{"compound": "SrIrSb2", "space_group": "Cmcm", "method": "r2SCAN+rVV10", "imaginary part of the interband dielectric function at 3 eV": 9.5, "imaginary part of the interband dielectric function at 5 eV": 7.9}
{"compound": "FeZn2TeO6", "space_group": "P1", "method": "r2SCAN+U shifted to the HSE06 gap", "refractive index at 589 nm at 42° to the c axis": 2.09, "n (λ = 589 nm, E at 27° to b)": 2.11, "n (λ = 589 nm, E at 48° to a)": 2.14}
{"compound": "α-gallium oxide", "method": "r2SCAN shifted to the HSE06 gap", "direct absorption edge (α = 1 μm⁻¹) [eV]": 4.88, "calculated onset energy in excess of the band gap Eg [eV]": 0.25, "direct absorption edge (α = 10 μm⁻¹) [eV]": 5.69, "absorption coefficient at 589 nm from direct transitions [per μm]": 0.00, "limiting efficiency of a 0.5-micrometre-thick solar cell based on the direct absorption spectrum [%]": 0.0}
{"compound": "SnRhNiMn", "space_group": "F-43m", "method": "DFT-r2SCAN", "plasma energy ħω_p [eV]": 6.08, "Fermi velocity vF (rms) [×10⁵ m/s]": 4.84, "figure of merit ρ0λ [×10⁻¹⁶ Ω m²]": 8.62, "degree of transport spin polarisation [%]": 62}
{"compound": "NiPd3O6", "space_group": "Cmmm", "method": "DFT-HSE06", "largest magnitude of the magnetisation integrated over one Ni-centred atomic sphere [μ_B]": 1.74}
{"compound": "SnSrNa2S4", "space_group": "R3c", "method": "r2SCAN+SOC", "spin splitting of the valence band [meV]": 0.00, "CB spin splitting [meV]": 0.00}
{"compound": "RhEr2Si3", "space_group": "P63/mmc", "method": "DFT-r2SCAN", "number of electrons in occupied 5d states per Er atom": 2.2, "mean energy of the filled erbium 5d states measured from the Fermi level [eV]": -2.85, "number of electrons in occupied 4d states per Rh atom": 8.4, "mean energy of the filled rhodium 4d states measured from the Fermi level [eV]": -2.86, "number of electrons in occupied 3p states per Si atom": 2.9, "mean energy of the filled silicon 3p states measured from the Fermi level [eV]": -3.63}
{"compound": "AlInMgS4", "space_group": "Imma", "method": "DFT-r2SCAN", "bulk modulus divided by modulus of rigidity": 2.08, "longitudinal wave velocity [km s⁻¹]": 6.31, "vt [km s⁻¹]": 3.41, "average speed of sound [km s⁻¹]": 3.81, "Debye temp. [K]": 415, "κ_min [W m⁻¹ K⁻¹]": 0.98}
{"compound": "C9H9N5O3", "space_group": "Cc", "method": "r2SCAN+rVV10", "bulk elastic modulus [GPa]": 17}
{"compound": "CuNi4Ca", "space_group": "F-43m", "method": "DFT-r2SCAN", "mean Bader charge on calcium atoms [e]": 1.28, "mean Bader charge on nickel atoms [e]": -0.31, "mean Bader charge on copper atoms [e]": -0.04}
{"compound": "Rh3CaP2", "space_group": "C2/m", "method": "DFT-r2SCAN", "ratio of absorption cross-section to particle volume for a small sphere suspended in water at wavelengths of 400 to 700 nm [μm²/μm³]": 16, "ratio of absorption cross-section to particle volume for a small sphere suspended in water at wavelengths of 700 to 1350 nm [μm²/μm³]": 4.5}
{"compound": "LiTlZnBr4", "space_group": "P21/m", "method": "r2SCAN+rVV10", "E_form [eV atom⁻¹]": -1.2}
{"compound": "Pd2Te3", "space_group": "R-3m", "method": "r2SCAN+rVV10", "number of electrons in occupied 4d states per Pd atom": 9.2, "mean energy of the filled palladium 4d states measured from the Fermi level [eV]": -3.30, "number of electrons in occupied 5s states per Te atom": 1.9, "mean energy of the filled tellurium 5s states measured from the Fermi level [eV]": -11.60, "number of electrons in occupied 5p states per Te atom": 4.1, "mean energy of the filled tellurium 5p states measured from the Fermi level [eV]": -3.46}
{"compound": "Ra3Hf2O7", "space_group": "I4/mmm", "method": "DFT-HSE06", "calculated band gap [eV]": 5.2}
{"compound": "Ca2H3Br", "space_group": "P-3m1", "method": "DFT-r2SCAN", "me* (∥ ab) [m₀]": 0.83, "electron effective mass me* along the c direction [m₀]": 0.58}
{"compound": "Ag3Y3TeS8", "space_group": "R-3m", "method": "DFT-r2SCAN", "CBM effective mass [m₀]": 0.46}